{"formula": "InS2Se2Ta2", "sg": "#8", "case": "neutral Se_{In} center, calculated in a cell of 35 atoms", "xc": "MGGAC", "density of states within about 0.4 eV of the Fermi level [states/eV per atom]": 0.425}
{"formula": "Ag-Cu-Ga compound AgCuGa", "sg": "#187", "case": "In_{Ga} center, 1 in every 12 substituted", "xc": "optPBE-vdW", "remark": "doubtful", "density of states within about 0.4 eV of the Fermi level [states/eV per atom]": 0.291}
{"formula": "Al2Ba3GeSi", "sg": "#15", "xc": "WC", "density of states within about 0.4 eV of the Fermi level [states/eV per atom]": 0.520}
{"formula": "As5BrW3", "sg": "#8", "case": "pair in the far arrangement", "xc": "r²SCAN+rVV10", "density of states within about 0.4 eV of the Fermi level [states/eV per atom]": 0.468}
{"formula": "Pt-Cu compound Pt2Cu3", "sg": "#84", "xc": "DFT-HSE06", "density of states within about 0.4 eV of the Fermi level [states/eV per atom]": 0.358}
{"formula": "Hf-Ti-Al compound HfTiAl2", "sg": "#123", "case": "neutral H_{i} center, calculated in a cell of 32 atoms", "xc": "DFT-PBEsol", "density of states within about 0.4 eV of the Fermi level [states/eV per atom]": 0.757}
{"formula": "Ag4Zn2Al", "sg": "Cmmm", "case": "neutral Ag interstitial, 28-atom cell", "xc": "DFT-r2SCAN", "remark": "doubtful: the cells may differ in a second way, such as a distortion that only some of them made, so their differences needn't come from the stated change", "density of states within about 0.4 eV of the Fermi level [states/eV per atom]": 0.246}
{"formula": "Sr-Ta-Ir-Al compound SrTaIr2Al", "sg": "#119", "xc": "DFT-HSE06", "density of states within about 0.4 eV of the Fermi level [states/eV per atom]": 0.537}
{"formula": "Co-Pt-Ni compound Co3Pt4Ni", "sg": "#139", "case": "neutral Ni_{Co} center (next to 4 Ni and 8 Pt), calculated in a cell of 32 atoms", "xc": "DFT-r2SCAN", "density of states within about 0.4 eV of the Fermi level [states/eV per atom]": 0.844, "spin polarisation near the Fermi level [%]": -61.65, "net spin moment of the cell [μB]": 33.41, "largest spin moment on one atom [μB]": 2.207}
{"formula": "Zr-Fe-Ni compound Zr4FeNi", "sg": "#97", "xc": "r²SCAN+rVV10", "density of states within about 0.4 eV of the Fermi level [states/eV per atom]": 1.038}
{"formula": "cobalt indium selenide (Co4InSe8)", "sg": "#216", "case": "Bi_{In} center, 1 in every 4 substituted", "xc": "DFT-HSE06", "density of states within about 0.4 eV of the Fermi level [states/eV per atom]": 0.271}
{"formula": "hafnium rhodium antimonide (Hf5RhSb2)", "sg": "#140", "xc": "DFT-HSE06", "density of states within about 0.4 eV of the Fermi level [states/eV per atom]": 0.725}
{"formula": "Au-Cu-Al compound Au6CuAl2", "sg": "#69", "case": "Pb_{Al} center, 1 in every 6 substituted", "xc": "SOGGA", "density of states within about 0.4 eV of the Fermi level [states/eV per atom]": 0.309}
{"formula": "Cl2Cu3SSe", "sg": "#5", "xc": "WC", "density of states within about 0.4 eV of the Fermi level [states/eV per atom]": 0.857}
{"formula": "Nb2C (niobium subcarbide)", "sg": "#62", "case": "Ta_{Nb} center (site 2 of 2), 1 in every 16 substituted", "xc": "DFT-r2SCAN", "density of states within about 0.4 eV of the Fermi level [states/eV per atom]": 0.363}
{"formula": "La-Pd-Ag compound La4PdAg3", "sg": "#123", "xc": "DFT (LDA)", "density of states within about 0.4 eV of the Fermi level [states/eV per atom]": 1.059}
{"formula": "Sr-Pt-Sn compound Sr2Pt2Sn", "sg": "#2", "case": "Ca_{Sr} center, 1 in every 12 substituted", "xc": "HSE12", "density of states within about 0.4 eV of the Fermi level [states/eV per atom]": 0.378}
{"formula": "hcp Ag", "sg": "P63/mmc", "case": "Ta substituting for Ag, 1 in 36", "xc": "DFT-r2SCAN", "density of states within about 0.4 eV of the Fermi level [states/eV per atom]": 0.347}
{"formula": "Nb-Mn compound Nb8Mn", "sg": "#139", "case": "neutral N_{i} center, calculated in a cell of 27 atoms", "xc": "vdW-DF3-opt2", "remark": "doubtful", "density of states within about 0.4 eV of the Fermi level [states/eV per atom]": 0.951}
{"formula": "TaNb7As2P6", "sg": "Cm", "case": "neutral P vacancy (site 1 of 6), 32-atom cell", "xc": "DFT-r2SCAN", "density of states within about 0.4 eV of the Fermi level [states/eV per atom]": 0.330}
{"formula": "iron aluminum boride (Fe6Al2B)", "sg": "#189", "case": "neutral Fe_{Al} center, calculated in a cell of 27 atoms", "xc": "DFT-HSE06", "density of states within about 0.4 eV of the Fermi level [states/eV per atom]": 0.301, "spin polarisation near the Fermi level [%]": -50.64, "net spin moment of the cell [μB]": 49.86, "largest spin moment on one atom [μB]": 3.165}
{"formula": "Sr-Mg-Ag compound SrMg9Ag2", "sg": "#191", "case": "Pb_{Ag} center, 1 in every 12 substituted", "xc": "DFT-PBEsol", "density of states within about 0.4 eV of the Fermi level [states/eV per atom]": 0.394}
{"formula": "1T-TaS2", "sg": "P-3m1", "case": "Ru substituting for Ta, 25% Ru", "xc": "SCAN", "density of states within about 0.4 eV of the Fermi level [states/eV per atom]": 0.282}
{"formula": "Ru9Ir7", "sg": "P3m1", "xc": "DFT-r2SCAN", "density of states within about 0.4 eV of the Fermi level [states/eV per atom]": 0.893}
{"formula": "Sc2ZrGaN", "sg": "P4/mmm", "case": "neutral Sc vacancy, 30-atom cell", "xc": "DFT-r2SCAN", "density of states within about 0.4 eV of the Fermi level [states/eV per atom]": 0.472}
{"formula": "InSn", "sg": "Pmmn", "xc": "PBEsol+SOC", "density of states within about 0.4 eV of the Fermi level [states/eV per atom]": 0.476}
{"formula": "Pd6S5Te", "sg": "#155", "xc": "DFT-HSE06", "density of states within about 0.4 eV of the Fermi level [states/eV per atom]": 0.446}
{"formula": "Hf-Pt-Al compound HfPtAl", "sg": "#189", "case": "Co_{Pt} center (next to 3 Al and 6 Hf), 1 in every 9 substituted", "xc": "DFT (LDA)", "density of states within about 0.4 eV of the Fermi level [states/eV per atom]": 0.377}
{"formula": "NbTi3O8", "sg": "C2/m", "case": "In substituting for Ti (site 1 of 2), 1 in 12", "xc": "DFT (LDA)", "density of states within about 0.4 eV of the Fermi level [states/eV per atom]": 0.425}
{"formula": "Nb3Au2", "sg": "I4/mmm", "case": "Si substituting for Nb (next to 5 Au and 9 Nb), 3.7% Si", "xc": "DFT-HSE06", "density of states within about 0.4 eV of the Fermi level [states/eV per atom]": 0.477}
{"formula": "Al2Co2IrNiTi2", "sg": "#115", "xc": "DFT-r2SCAN", "remark": "doubtful: the average over energy may be far from the value at the Fermi level itself, and can even change the other way", "density of states within about 0.4 eV of the Fermi level [states/eV per atom]": 0.355, "spin polarisation near the Fermi level [%]": 57.53}
{"formula": "Y-Pd-Al compound YPd2Al3", "sg": "#191", "xc": "v2-sregTM", "density of states within about 0.4 eV of the Fermi level [states/eV per atom]": 0.418}